Computed values

monoclinic HfO2 [P21/c], Al on Hf's site next to Lu on Hf's site, charge -1, spin 1/2, about C1 symmetry, nucleus: Hf with 7 O at 2.03 to 2.28 Å, 3.72 Å from the atom with the most spin by HSE06 hybrid DFT (remark: this charge is never the stable one) => spin-up minus spin-down electron count in the atom's Voronoi cell 0.000 electrons, d contribution to the site's PAW-sphere spin magnetisation -0.001 electrons
4H-silicon carbide [#186], Si-site vanadium, 4H polytype, charge -1, spin 1, on the quasi-cubic site of Si, about C3v symmetry, nucleus: Si with 4 C at 1.85 to 1.91 Å, 3.14 Å from the atom with the most spin, mean of 3 alike by DD-PBE0 on HSE06 geometries => spin-up minus spin-down electron count in the atom's Voronoi cell 0.009 electrons